DFT results

| Crystal | Case | Method | Remark | W 4f7/2 binding energy (referenced to the Fermi level, calibrated to one measured line) [eV] | W 4f7/2 binding energy shift relative to the substrate peak [eV] | Initial-state part of BE(W 4f7/2) − BE(substrate W 4f7/2) [eV] | Final-state (screening) contribution to the W 4f7/2 binding energy shift from the substrate line [eV] |
|---|---|---|---|---|---|---|---|
| bare W(110) | surface W atom (bonded to 10 W, and to S of the adsorbate; level with the adsorbate-free surface's top heavy atom; one of 3 alike) beside reacted SOCl2 (split into S (on W), O (on W) and 2 × Cl (on W)), coverage 0.88 per nm² | r2SCAN ΔSCF on r2SCAN+rVV10 geometries | its lab check passed, but had no case like this; other products may be lower | 31.27 | -0.12 | 0.00 | -0.12 |